DFT results

## Ti2ZnGa (space group Fm-3m)
r²SCAN results
wavelength of the dip in reflectivity: 420 nm
R at the reflectance dip: 44 %

## CuZnSe2 (space group R3m)
r²SCAN results
wavelength of the dip in reflectivity: 570 nm
R at the reflectance dip: 3 %

## NbNiRhGa (space group I-4m2)
r²SCAN results
wavelength of the dip in reflectivity: 460 nm
R at the reflectance dip: 51 %

## MgPd3Al6 (space group P21/m)
r²SCAN results
wavelength of the dip in reflectivity: 480 nm
R at the reflectance dip: 54 %

## Ti5CoNi4 (space group P4/mmm)
r²SCAN results
wavelength of the dip in reflectivity: 630 nm
R at the reflectance dip: 38 %

## Rb4Ag3Cl10 (space group I4/mmm)
r²SCAN+rVV10 results
wavelength of the dip in reflectivity: 420 nm
R at the reflectance dip: 1 %

## CaLaMg10 (space group Pmmm)
r²SCAN results
wavelength of the dip in reflectivity: 560 nm
R at the reflectance dip: 68 %

## Al4Si (space group I4/m)
r²SCAN results
wavelength of the dip in reflectivity: 700 nm
R at the reflectance dip: 85 %

## HoNiSb2 (space group P4/nmm)
r²SCAN results
wavelength of the dip in reflectivity: 560 nm
R at the reflectance dip: 40 %

## Ba2Ag3ZnSb4 (space group P-4m2)
r²SCAN+rVV10 results
wavelength of the dip in reflectivity: 720 nm
R at the reflectance dip: 37 %

## Cs2AgPbF6 (space group Fm-3m)
r²SCAN results
wavelength of the dip in reflectivity: 560 nm
R at the reflectance dip: 0.0 %

## CaLaAg2 (space group Fm-3m)
r²SCAN results
wavelength of the dip in reflectivity: 630 nm
R at the reflectance dip: 37 %

## Hf2NiPt5 (space group Pbam)
r²SCAN results
wavelength of the dip in reflectivity: 520 nm
R at the reflectance dip: 55 %

## Cu2SeF (space group C2/m)
r²SCAN results
wavelength of the dip in reflectivity: 420 nm
R at the reflectance dip: 12 %

## Ba2MgAl3Ge4 (space group P-4m2)
r²SCAN results
wavelength of the dip in reflectivity: 630 nm
R at the reflectance dip: 45 %

## Ba2Mg3In4Al (space group P-4m2)
r²SCAN results
wavelength of the dip in reflectivity: 690 nm
R at the reflectance dip: 49 %